Within DFT-r2SCAN, Pb3Cd2S3Te2 (R3m, No. 160) (uniaxial [1-100] strain of +3%, laterally clamped) is found to have a directional harmonic mean hole mass ⟨1/mh*⟩⁻¹ of 0.571 m₀, an energy relative to the unstrained structure of 4.059 meV atom⁻¹ and a tension-positive uniaxial stress of 1.405 GPa.
InGa2Al2P5 (I-4m2, No. 119) ((001) plane strained biaxially by -4.5%) was studied in DFT-PBEsol (remark: without LO-TO splitting), where its highest Γ-point phonon frequency equals 482 cm^-1.
Sn4Ge2S3Te3 (P2/m, No. 10) was studied in DFT-PBEsol, where its volume per atom equals 26 A^3/atom.
Within PET-MAD-S 1.6 (machine-learned potential), TaPt7 (Fm-3m, No. 225) is found to have a bulk elastic modulus of 237 GPa.